First-principles data

YRhSe [F-43m]
functional: SevenNet-0 (machine-learned potential)
isotropic shear modulus μ (Hill approximation): 13.07 GPa
Hill Young's modulus EH: 37.60 GPa
elastic stiffness c11: 121.3 GPa
elastic stiffness c12: 90.84 GPa
elastic stiffness c44: 11.81 GPa
Voigt-Reuss-Hill Poisson ratio ν_VRH: 0.438

germanium oxide (GeO2) [Pna21]
functional: DFT (r2SCAN)
density: 3.754 g/cc
a-axis lattice constant: 5.153 Å
lattice constant c: 5.054 Å
observed: GeO2 (phase not stated): density 4.228 g/cm³ (given as specific gravity)

RuAu3 [Cmmm]
functional: DFT (LDA)
density of states within about 0.2 eV of the Fermi energy: 0.739 states/eV per atom
⟨vF⟩: 3.741 10⁵ m/s

tetragonal perovskite lead titanium oxide, +1.5% [110] uniaxial strain, lateral dimensions fixed
functional: SevenNet-l3i5+D3(BJ) (machine-learned potential)
E_strained − E_unstrained: 2.240 meV/atom
longitudinal stress in uniaxial tension (+) or compression (−): 3.643 GPa